{"formula": "near-interface Ga dangling bond backed by three N, SiO2 on the polar faces of GaN", "case": "0.7 Å into the GaN from interface 1, the Ga face, (0001), of GaN against SiO2, total charge 0, reaction: Ga• + NH3 → Ga-NH2 + H", "xc": "r2SCAN+rVV10", "remark": "one path at one site in one model; the released atom ends up bonded, not free; not checked against measurements", "initial-state energy, EIS, with the lone neutral dangling bond and NH3 in the gas phase as the energy zero [eV]": -1.14, "transition-state energy relative to the isolated neutral dangling bond and gas-phase NH3 [eV]": 0.15, "energy change from the isolated neutral dangling bond and gaseous NH3 to the final state [eV]": 0.08}